Computed values

When *CH2CHCH → *C2H2 + *CH2 on the Si-terminated (111) facet of CoSi2 is calculated with optB88-vdW//rev-vdW-DF2 (remark: not checked against measurements), the energy of reaction with all species adsorbed separately is 0.05 eV.
When the gas-phase negative-ion formation process BO + e⁻ → O + B⁻ is calculated with B2GP-PLYP-D3(BJ)//ωB97X-D3(BJ) (remark: not checked against measurements), the reaction threshold energy from thermochemistry at 0 K is 8.09 eV.
We ran r2SCAN+rVV10 on a free-standing (101) film of 8 cation layers cut from non-polar orthorhombic (Pbcn) HfO2 (indexed on a 4.9 × 5.7 × 5.2 Å cell, with 3 H2O taken up on each face per 41 Å² cell) (remark: not checked against measurements) and found that its distance between cation planes 1 and 2, counting inward from the surface (average of top and bottom faces) is 1.837 Å, its distance between cation planes 2 and 3, counting inward from the surface (average of top and bottom faces) is 1.769 Å, its distance between cation planes 3 and 4, counting inward from the surface (average of top and bottom faces) is 1.790 Å and its distance between cation planes 4 and 5, counting inward from the surface (average of top and bottom faces) is 1.779 Å.
When a Zn atom (bonded to 4 O; 3.12 Å from the defect) at interstitial H (charge -1; as H on metal; nearest metals Zn at 1.8 Å, In at 1.9 Å, In at 2.8 Å, Zn at 3.1 Å and Ga at 3.3 Å) in amorphous In-Ga-Zn-O (In:Ga:Zn = 3:1:2) is calculated with HSE06 on r2SCAN geometries (remark: such values missed their lab check; a learned potential made the glass; usually not the lowest form at this charge), the ⁶⁷Zn quadrupole coupling C_Q (eQV_zz/h) is -16.1 MHz.
When gaseous HfI(NMe2)3 (name: tris(dimethylamido)iodohafnium) is calculated with ωB97M-V//ωB97X-D3(BJ) (remark: the ion is at best metastable), the Hf-centred 5d character of the orbital holding the additional electron in the structurally relaxed anion is 63 %, the Hf-centred 6s character of the orbital holding the additional electron in the structurally relaxed anion is 21 %, the I-centred 5p character of the orbital holding the additional electron in the structurally relaxed anion is 4 %, the fraction of the excess-electron orbital not spanned by the occupied free-atom shells at the anion equilibrium geometry is 6 % and the RMS radius of the excess-electron orbital in the relaxed anion is 2.0 Å.
We ran HSE06 ΔSCF on r2SCAN+rVV10 geometries on a Cl atom (in ClH2Si; bonded to Si; accepting 3 H bonds from N) of the adsorbed product of the step N-H* + SiH2Cl2 → N-SiH2Cl* + HCl on AlN (10-10) face with all top aluminum sites singly occupied by NH2 and all top nitrogen sites singly occupied by hydrogen (adsorbate coverage of 1.08 per nm²) (remark: its lab check passed, but had no case like this; the product may have lower forms) and found that its binding energy Eb of the chlorine 2p3/2 level with respect to the vacuum level of the surface without adsorbates (calibrated to one measured line) is 201.65 eV.
We ran r²SCAN on interstitial C at an asymmetric Σ75 (3 -4 0)/(2 -11 10) GB in fcc Rh, 52.2° (site ranked 17 of 141 by stability with a machine-learned interatomic potential (1 = most stable), 0.92 solute atoms/nm²) and found that its minimum C–Rh separation is 1.93 Å, its q_Bader(C solute) is -0.53 e and its atomic volume of the C solute (Voronoi) is 9.6 Å^3.
We ran rev-vdW-DF2//r2SCAN+rVV10 on octamethylcyclotetrasiloxane adsorbed on α-cristobalite SiO2(101) with 4.9 single silanols per nm² (not dissociated, surface concentration 0.61E14 cm-2) (remark: the same calculation in r2SCAN+rVV10 missed its lab check) and found that its adsorption energy (negative if bound) is -0.94 eV.
When a C atom (bonded to H, C and N, and to Ir of the surface; one of 2 alike) of intact adsorbed pyrrole on bare (111)-oriented iridium surface (adsorbate coverage of 0.98 per nm²) is calculated with r2SCAN ΔSCF on r2SCAN+rVV10 geometries (remark: its lab check passed, but had no case like this), the C 1s core-level binding energy relative to EF (calibrated against one experimental peak) is 285.41 eV.
We ran CCSD(T)//ωB97X-D3(BJ) on the gas-phase dissociative electron attachment e⁻ + ZnMeF → ZnMe + F⁻ (remark: not checked against measurements) and found that its reaction threshold energy from thermochemistry at 0 K is 2.29 eV.
We ran PBEsol (partly with r2SCAN force constants) + T-matrix and Boltzmann transport on a substitutional vanadium impurity at the silicon site in 3C-SiC (space group F-43m) (+1 charge state, 1 × 10²⁰ defects per cm³, excluding phonon scattering by free carriers) (remark: the same calculation in r2SCAN missed its lab check on dopants that give free carriers; the defect's scattering is probably a little low; may not be converged in the phonon mesh; from a small supercell, whose images affect the defect strongly) and found that its kL (T = 300 K, boundary scattering length 20 nm) is 30.2 W m⁻¹ K⁻¹, its kL (T = 300 K, boundary scattering length 100 nm) is 68.7 W m⁻¹ K⁻¹ and its kL (T = 300 K, boundary scattering length 1000 nm) is 133 W m⁻¹ K⁻¹.
When gaseous Mo(CO)5(N2) (name: pentacarbonyl(dinitrogen)molybdenum) is calculated with r2SCAN-D4//ωB97X-D3(BJ) (remark: not checked against measurements), the adiabatic IE is 8.44 eV, the EA (vertical) is 0.71 eV, the adiabatic electron affinity for forming the anion as weakly bound fragments is 1.29 eV and the VDE (fragmented anion, loosely held together) is 2.31 eV.
When N_Te adjacent to V_Te in the same Te plane, free-standing 2H-MoTe2 single layer is calculated with r2SCAN+rVV10 (remark: not checked against measurements), the formation energy of the neutral defect relative to gas-phase N2 and solid Te is 3.27 eV.
We ran LAK on r2SCAN geometries on a Zn atom (bonded to 5 O; 3.89 Å from the defect) at an O vacancy holding one H (charge -1; as H on metal; the missing O was bonded to 1 In, 1 Ga and 1 Zn; nearest metals Zn at 2.0 Å, In at 2.1 Å, Ga at 2.2 Å, Ga at 2.6 Å and Ga at 2.9 Å) in InGaZnO4 with an amorphous structure (remark: such values missed their lab check; a learned potential made the glass; it may ionize in a larger cell; metals trap two of the electrons, and in HSE06 such forms are almost never as stable as charge +1) and found that its ⁶⁷Zn quadrupole coupling C_Q (eQV_zz/h) is -27.8 MHz.
We ran PBEsol on r2SCAN geometries on Nb on Ti's site in amorphous TiN (mean over sites) (remark: not checked against measurements; a learned potential made the glass; sites were chosen for an easy hop of the host's atom) and found that its activation barrier for a jump into an adjacent vacant Ti site is 2.22 eV.
When a Zn atom (bonded to 4 O; 3.69 Å from the defect) at an O vacancy holding one H (charge +1; as H on metal; the missing O was bonded to 1 In and 3 Zn; nearest metals In at 1.9 Å, Zn at 2.0 Å, Zn at 2.0 Å, Zn at 2.3 Å and Zn at 3.4 Å) in non-crystalline In-Zn oxide of metal composition In:Zn = 1:3 is calculated with LAK on r2SCAN geometries (remark: such values missed their lab check; a learned potential made the glass; includes a lasting rearrangement of the glass), the ⁶⁷Zn quadrupole coupling C_Q (eQV_zz/h) is 30.8 MHz.